{"compound": "Ti2Ge", "space_group": "No. 140", "method": "r²SCAN", "formation energy [eV per atom]": -0.6}
{"compound": "Ta2V4O9", "space_group": "No. 165", "method": "r²SCAN", "formation energy [eV per atom]": -2.7}